First-principles data

We ran r2SCAN+U on tetragonal VKCs2OF5 [I4mm] and found that its ab-plane effective electron mass is 9.8 mₑ and its electron effective mass along [001] is 13 mₑ.
We ran r2SCAN with spin–orbit coupling on tetragonal Pt9Fe2Mo [P4/mmm] and found that its orbital magnetic moment of molybdenum with spins along c is 0.019 μB, its orbital magnetic moment of iron with spins along c is 0.046 μB, its Mo orbital moment for magnetization along the a axis is 0.011 μB and its Fe orbital moment for magnetization along the a axis is 0.063 μB.
When trigonal ZnBiCsF6 [P-31c] is calculated with r²SCAN, the calculated minimum direct band gap is 5.30 eV and the calculated band gap with SOC is 4.43 eV.
We ran r²SCAN on rhombohedral Sn2Mn3Se2 [R-3m] and found that its reflectance at 450 nm is 44 %, its reflectance at 550 nm is 47 %, its reflectance at 633 nm is 48 % and its reflectance at 650 nm is 48 %.
When trigonal CrCaKBr6 [P-31c] is calculated with HSE, the calculated minimum direct band gap is 3.33 eV.
When monoclinic NpMg2Na3Se6 [C2/m] is calculated with r²SCAN, the magnitude of ms(Np) with SOC is 2.42 μB.
When CsBa2Ti2F11 [I-4m2] is calculated with r2SCAN+U, the formation energy is -3.83 eV per atom.
When SrNiPdAs2 [I-4m2] is calculated with r²SCAN, the dNN(Ni–As) is 2.47 Å, the dNN(Pd–As) is 2.47 Å and the dNN(Sr–As) is 3.31 Å.
We ran r2SCAN+rVV10 shifted to the HSE06 gap on orthorhombic CuCeSrSe2S [Cmcm] and found that its long-wavelength refractive index is 2.37, its high-frequency relative permittivity is 5.60, its 589 nm refractive index is 2.47, its birefringence Δn at long wavelengths is 0.063, its birefringence (λ = 589 nm) is 0.073 and its absorption threshold for vertical transitions at α = 1 μm⁻¹ is 2.91 eV.
We ran r²SCAN on monoclinic FeCr3P4 [Pm] and found that its net magnetization is 0.30 Bohr magnetons per atom.
When tetragonal Au4CuMg3 [P4/mmm] is calculated with r²SCAN, the formation energy is -0.47 eV per atom.
We ran r²SCAN on ZrTi3Mn2 [P4/mmm] and found that its interband contribution to ε2 at 3 eV is 22 and its interband contribution to ε2 at 5 eV is 9.2.
We ran r²SCAN on Sr2Ca2Mg [I4/mmm] and found that its incompressibility is 17 GPa.
We ran r2SCAN+rVV10 on LiTaCl6 [P-31m] and found that its effective mass of electrons is 3.30 mₑ.
We ran r²SCAN on Ca5LaAg6 [Cmmm] and found that its energy width ΔE of the hyperbolic window is 0.00 eV and its average interband contribution to Im(ε) in the 800–2500 nm range is 19.
When monoclinic Sn2PaIn3Te6 [C2/m] is calculated with r2SCAN+rVV10, the average net Bader charge per In atom is 0.53 e, the average net Bader charge per Pa atom is 1.82 e, the average net Bader charge per Sn atom is 0.72 e and the average net Bader charge per Te atom is -0.81 e.